| crystal | symmetry | case | theory | remark | result |
|---|---|---|---|---|---|
| Li3ClI2 | Imm2 | - | r2SCAN+D3(BJ)-ATM | - | calculated largest eigenvalue gap in the neighborhood of the Fermi level 4.770 eV; calculated energy gap between occupied and unoccupied states 4.770 eV |
| Hf2ZrTiTe8 | - | neutral hafnium vacancy in a sheet, 36-atom cell | HSE | - | electron work function 5.5 eV |
| BaIn2Te4(100) surface | P4/nbm | 12.7 Å film | HSE | - | VBM depth below vacuum 5.9 eV |
| Ag9Cu | Pmmm | (110) surface, 4.6 Å film | r²SCAN | - | surface energy 0.9 J/m² |
| Cd5Pb3S2Se2Te4 | Fmmm | - | MS2 | - | DOS within ~0.4 eV of EF 0.172 states/eV per atom |
| Mo2GaC | R3m | (11-20) surface, 9.0 Å film | HSE | - | electron work function 3.9 eV |
| GaAl3As4 | R3m | lead on the aluminum site (site 4 of 6), 1 in 18 | GGA-PBEsol | - | substitution energy 2.0 eV |
| Mg3Cd3Zn2S8 | P-4 | neutral zinc vacancy (site 2 of 2), 32-atom cell | DD-r2SCANH | doubtful: the cell, or its vacuum, may be too small for this result | calculated largest eigenvalue gap in the neighborhood of the Fermi level 1.776 eV; calculated energy gap between occupied and unoccupied states 1.776 eV |